* zinc blende Si0.5Ge0.5, B_Si-V_Si associate, an ordered alloy, charge 0, spin 1/2, about Cs symmetry, nucleus: Si with 4 Ge at 2.39 to 2.44 Å, 5.91 Å from the atom with the most spin, mean of 2 alike: DD-PBE0 on HSE06 geometries (remark: the isotropic part lacks core polarization) Fermi-contact hyperfine coupling a for silicon-29 -14.1 MHz, silicon-29 dipolar hyperfine coupling constant (A∥ − A_iso)/2 -4.35 MHz
* a single Ru adatom on Cu(111) with Al in a quarter of its top layer: PBEsol (remark: the same calculation in r2SCAN+rVV10 missed its lab check on metal adatoms; functionals disagree on its spin; the added element's arrangement is assumed) adsorption energy relative to the free atom (negative = bound) -4.491 eV
* the gas-phase dissociative electron attachment e⁻ + GaMe(CF3) → Ga(CF3)⁻ + CH3: B2GP-PLYP-D3(BJ)//ωB97X-D3(BJ) (remark: not checked against measurements) thermochemical threshold at 0 K 0.70 eV
* Zn-Si co-doped wurtzite GaN with 16.7% Zn and 16.7% Si on the cation sites, (0001) layer biaxially strained by +2%, one Ga32Zn8Si8N48 quasirandom cell, no configurational averaging: PBEsol (remark: the same calculation in r2SCAN+rVV10 missed its lab check) basal-plane high-frequency permittivity ε_∞,11, 3 ∥ c 5.96, optical dielectric constant along the c-axis 6.04
* polar orthorhombic (Pca21) HfO2 with Y on 6.25% of the cation sites and compensating vacancies on 1.56% of the O sites, (111) film at +3% biaxial strain, one quasi-random Hf30Y2O63 cell, single domain, axis 1 the long one and 3 along the polarization as counted from fluorite: r²SCAN (remark: not checked against measurements; functionals disagree widely) 33 component of the piezoelectric stress tensor e -2.96 C/m²
* gas-phase silylation Ir(EtCp)(cod) + SiH4 → Ir(SiH3)(cod) + EtCpH, EtCpH: 1-ethylcyclopentadiene, cod: 1,5-cyclooctadiene: r2SCAN-D4//ωB97X-D3(BJ) (remark: not checked against measurements) ΔH_TS (298 K, singlet, step 1 of 2, vs. separated reactants) 90.7 kJ mol⁻¹
* clean NiAl(110) surface, Al atom (bonded to 3 C, and to 2 Ni and Al of the surface) of intact adsorbed AlMe3, 1.08 nm⁻² coverage: RPBE ΔSCF on r2SCAN+rVV10 geometries (remark: not checked against measurements) core-level Al 2p3/2 binding-energy shift (relative to Al bonded to 3 C in gaseous AlMe3, after adding the adsorbate-free surface's work function) -2.25 eV
* free-standing (011) slab of monoclinic (P21/c) ZrO2 with 8 cation layers, 1 O replaced by NH on each surface per 38 Å² cell: r2SCAN+rVV10 (remark: not checked against measurements) ⟨d_bond⟩ in cation layer 1 from the surface (both faces averaged) 2.093 Å, ⟨d_bond⟩ in cation layer 2 from the surface (both faces averaged) 2.137 Å, ⟨d_bond⟩ in cation layer 3 from the surface (both faces averaged) 2.144 Å, ⟨d_bond⟩ in cation layer 4 from the surface (both faces averaged) 2.147 Å
* 4H-SiC, point defect B_Si, 4H polytype, charge 0, spin 1/2, on the hexagonal site of Si, about Cs symmetry, nucleus: Si with 4 C at 1.86 to 1.89 Å, 1.86 Å from the atom with the most spin: HSE06 spin density integrated over the atom's Voronoi cell 0.005 electrons, l = 0 projected spin population in the atom's PAW sphere -0.003 electrons, l = 1 component of the spin population in the atom's PAW sphere -0.007 electrons, N_d↑ − N_d↓ in the atom's PAW sphere 0.009 electrons
* Cu-Sc-Al compound Cu2ScAl in Fm-3m, cubic: r²SCAN (remark: not checked against measurements) Sc-s fraction of the projected DOS at the Fermi energy 1 %, Sc d contribution to the projected density of states at the Fermi level 47 %, Al-s fraction of the projected DOS at the Fermi energy 1 %, Al p-state weight in the summed PDOS at E_F 23 %, Cu-s fraction of the projected DOS at the Fermi energy 5 %, Cu p-state weight in the summed PDOS at E_F 7 %
* reaction BI2(g) + e⁻ → BI⁺(g) + I⁻(g) + e⁻: B2GP-PLYP-D3(BJ)//ωB97X-D3(BJ) (remark: not checked against measurements) thermochemical threshold at 0 K 8.38 eV
* RuO3(OH)_ads → RuO4_ads + H_ads on aluminum-terminated RuAl(100): harmonic transition-state theory on RPBE//rev-vdW-DF2 log10(k_1/s⁻¹), forward step, T = 200 °C -4.3, log10(k_1/s⁻¹), forward step, T = 300 °C -1.4, log10(k_1/s⁻¹), forward step, T = 400 °C 0.7
* gas-phase dissociation MoCl2(OEt)⁺ → MoCl(OEt)⁺ + Cl: ωB97M-V//ωB97X-D3(BJ) (remark: not checked against measurements) dissociation energy (T = 0 K) 3.62 eV
* wurtzite GaN in P6_3mc, hexagonal, point defect Sb_Ga, charge state +2, free-carrier scattering neglected, defect concentration 1 × 10²⁰ cm⁻³, directionally averaged: PBEsol (partly with r2SCAN force constants) + T-matrix and Boltzmann transport (remark: the same calculation in r2SCAN missed its lab check on dopants that give free carriers; the defect's scattering is probably a little low) 200 K lattice thermal conductivity 216 W/m·K, 400 K lattice thermal conductivity 108 W/m·K, 600 K lattice thermal conductivity 73.7 W/m·K
* Al2Ti in Cmmm, Ti on Al's site, site of multiplicity 4 and symmetry m2m, with the a axis shorter than b: PBEsol + dilute-defect thermodynamics with r2SCAN vibrations (remark: not checked against measurements) base-10 logarithm of the equilibrium number of defects per lattice site at 400 °C in the stoichiometric compound -9.4, log10 of the equilibrium defect concentration per lattice site at 400 °C with 0.2 at.% excess Al -14.9, log10 of the equilibrium defect concentration per lattice site at 400 °C with 0.2 at.% excess Ti -4.0
* decomposition of surface-bound CH2C(C)CH to surface-bound CH2CC and CH on silicon-terminated tetragonal MoSi2(112): r2SCAN+rVV10//rev-vdW-DF2 (remark: the same calculation in rev-vdW-DF2 missed its lab check; the surface itself rearranges) reaction barrier measured from the adsorbed reactant 2.21 eV
* Cu at the Ru/Ti coincidence interface (Ru(0001) ∥ Ti(0001)), solute replaces Ru, solute–interface distance 1.0 Å, concentration 1 atom per 1.01 nm², surface meshes matched 16:13, azimuthal rotation 13.9°, epitaxial strains in Ti of 2.2% and 2.2%: r²SCAN (remark: not checked against measurements; an idealized interface, with no sites tried inside the Ti) segregation energy ΔE_seg from a bulk Ru substitutional site (negative if bound) -0.40 eV
* clean Mo(110) surface, MoCl5 adsorbed on a full inhibitor layer of pyridine (bound by pyridine → C5H4N* + ½ H2; 4.6 per nm²), A = 1.54 nm² per cell: transition-state theory on r2SCAN+rVV10 (remark: not checked against measurements; each molecule is taken to wait as the bound ion; the adsorbed precursor is ionized, so this holds only at about one per cell; with estimated vibrations) Arrhenius E_des for intact molecular desorption at 400 °C 2.37 eV, log10 of the pre-exponential factor for molecular desorption in s⁻¹ at 400 °C 16.8, log10[k_des,mol (s⁻¹)] at 250 °C -6.0, log10[k_des,mol (s⁻¹)] at 400 °C -0.9, log10[k_des,mol (s⁻¹)] at 550 °C 2.3
* free pair of neutral lithium and aluminum atoms, in the lowest electronic state located: scalar-relativistic r2SCAN highest occupied orbital eigenvalue ε_H at 1.2 Å -4.76 eV, highest occupied orbital eigenvalue ε_H at 1.3 Å -4.54 eV, highest occupied orbital eigenvalue ε_H at 1.4 Å -4.34 eV, highest occupied orbital eigenvalue ε_H at 1.5 Å -4.14 eV, highest occupied orbital eigenvalue ε_H at 1.6 Å -3.98 eV, highest occupied orbital eigenvalue ε_H at 1.8 Å -3.70 eV
* amorphous In-Ga-Zn-O (In:Ga:Zn = 5:1:3), O atom (bonded to 3 In and 1 Zn; 3.91 Å from the defect) at interstitial H (charge -1; as H on metal; nearest metals In at 1.8 Å, Ga at 2.0 Å, Ga at 2.6 Å, Zn at 2.8 Å and In at 3.4 Å): r²SCAN (remark: such values missed their lab check; a learned potential made the glass; usually not the lowest form at this charge) ¹⁷O QCC (C_Q) 2.77 MHz, EFG asymmetry parameter η 0.17
* diamond cubic Si in Fd-3m, Se on Si's site next to interstitial O, charge 0, Cs symmetry, local vibrational mode: the 2nd highest of 2, mostly of atoms other than the defect's O: PBEsol at r2SCAN's lattice vibrational wavenumber in the harmonic approximation using a cell with 64 sites and a single k point 622 cm^-1
* amorphous In-Ga-Zn-O (In:Ga:Zn = 1:3:2), Ga atom (neighbours O at 1.81, 1.86 and 1.87 Å; H at 1.69 Å; nearest metal Ga at 2.84 Å; 1.69 Å from the defect) at an O vacancy holding one H (charge 0; as H on metal; the missing O was bonded to 2 Ga and 1 Zn; nearest metals Ga at 1.7 Å, Ga at 1.8 Å, Zn at 2.0 Å, Ga at 3.5 Å and Zn at 3.6 Å): LAK on r2SCAN geometries (remark: not checked against measurements; a learned potential made the glass; the isotropic part lacks core polarization; this form is never the stable one in HSE06) isotropic hyperfine parameter for ⁶⁹Ga -118 MHz, smallest-magnitude principal value of the ⁶⁹Ga hyperfine tensor -96.0 MHz, intermediate-magnitude ⁶⁹Ga A-tensor principal component -127 MHz, largest-magnitude principal value of the ⁶⁹Ga hyperfine tensor -131 MHz
* theta-Al2O3, point defect V_Al, charge 0, spin 3/2, on the Al site with 4 O at a mean 1.77 Å, about C2 symmetry, nucleus: O with 3 Al at 1.75 to 1.85 Å, 2.7 Å from the atom with the most spin, mean of 2 alike: HSE06 (remark: the ground state is unsure) smallest-magnitude principal value of the ¹⁷O hyperfine tensor -0.23 MHz, ¹⁷O A-tensor eigenvalue of intermediate magnitude -0.67 MHz, principal component of A(¹⁷O) with the largest absolute value -3.99 MHz, core-polarisation term of the isotropic ¹⁷O HFCC 0.98 MHz
* rock-salt MgO with 1 Be for Mg in 16 formula units, (001) film clamped to the lattice of VN, space group Cm, pseudocubic axes a ≤ b, single domain at 0 K and fixed strain: LDA (remark: not checked against measurements; r2SCAN+rVV10 misses the rise in permittivity seen in real (Be,Mg)O films) out-of-plane dielectric constant between fields of ±1 MV/cm 12.7, induced polarization along the film normal at E = 1 MV/cm (stiffer bias polarity) 1.03 μC/cm², energy-storage density W at 1 MV/cm normal to the film in the stiffer sense 0.51 J/cm³
* amorphous SiO2 after drying, with exposed, strained Si and a free OH coverage of 1.4 per nm², reaction O-H* + PH3 → O-PH2* + H2, 1.45 nm² periodic slab, gas held at 10 Pa: transition-state theory on optB88-vdW//r2SCAN+rVV10 (remark: r2SCAN+rVV10 missed its lab check on sticking probabilities; one patch of a glass that a learned potential made; other bonds change too; the slab has a lower form; with estimated vibrations) log10 of the site-normalised net rate (s⁻¹) at 150 °C, parallel reactions not considered -28.9, log10 of the site-normalised net rate (s⁻¹) at 250 °C, parallel reactions not considered -23.4, log10 of the site-normalised net rate (s⁻¹) at 350 °C, parallel reactions not considered -19.6, log10 of the site-normalised net rate (s⁻¹) at 450 °C, parallel reactions not considered -16.8
* the gas-phase reaction AlH3(NEtMe2) + H2O → AlH2(OH)(NEtMe2) + H2: ωB97M-V//PBE0-D3(BJ) (remark: not checked against measurements; the barrier from the reactants' complex may be much higher) one-step enthalpic barrier at 298 K, measured from the isolated reactants 32.1 kJ mol⁻¹, single-step activation free energy from separated reactants at 298 K and 1 bar 78 kJ mol⁻¹, single-step activation free energy from separated reactants at 500 K and 1 bar 110 kJ mol⁻¹, single-step activation free energy from separated reactants at 700 K and 1 bar 142 kJ mol⁻¹
* amorphous In-Ga-Zn-O (In:Ga:Zn = 2:1:1), In atom (bonded to 5 O and 1 H; to 6 O without the defect; 2.08 Å from the defect) at an O vacancy holding one H (charge +1; as H on metal; the missing O was bonded to 3 In and 1 Zn; nearest metals Zn at 1.9 Å, In at 2.2 Å, In at 2.4 Å, In at 2.6 Å and In at 3.5 Å): r²SCAN (remark: such values missed their lab check, which had only other elements; a learned potential made the glass) C_Q (e²qQ/h) of ¹¹⁵In -232 MHz, EFG asymmetry parameter η 0.60
* gaseous PdCl2⁺, quartet, cation of: palladium dichloride: B2GP-PLYP-D3(BJ)//ωB97X-D3(BJ) (remark: the doublet is spin-contaminated, so the true gap may differ much) electronic energy difference E(doublet) − E(quartet) 0.19 eV
* gaseous GaH2(NMe3)⁻, singlet, anion of: dihydrido(trimethylamine)gallium: ωB97X-D3(BJ) Ga Hirshfeld charge -0.42 e, Hirshfeld atomic charge of each terminal H bound to the Ga centre -0.26 e, Hirshfeld charge on the trimethylamine ligand -0.05 e
* amorphous In-Ga-Zn-O (In:Ga:Zn = 3:1:1), O atom (bonded to 4 In; 2.71 Å from the defect) at interstitial H (charge -1; as H on metal; nearest metals In at 1.9 Å, In at 2.0 Å, In at 2.7 Å, Zn at 2.9 Å and In at 3.2 Å): LAK on r2SCAN geometries (remark: such values missed their lab check; a learned potential made the glass; usually not the lowest form at this charge; includes a lasting rearrangement of the glass) ¹⁷O QCC (C_Q) -2.10 MHz
* 1,3-dimethylimidazol-2-ylidene adsorbed on β-Si3N4(0001) with 6.0 NH2 and 6.0 NH per nm², coverage 0.67 per nm², intact: r2SCAN+rVV10 (remark: not checked against measurements) adsorption energy (negative if bound) -0.61 eV
* gaseous GeCl2(OiPr), name: dichloro(isopropoxo)germanium: ωB97X-D3(BJ) Hirshfeld spin on the isopropoxo ligand 0.15